Simulation summary

Q: What does PBEsol give for O diffusion along the [1-210] symmetric tilt boundary with a (10-11) boundary plane in hcp Ru (remark: the same calculation in r2SCAN missed its lab check)?
A: The ΔE_seg (reference: most stable solute site in bulk Ru, negative = segregation favored) is -0.88 eV.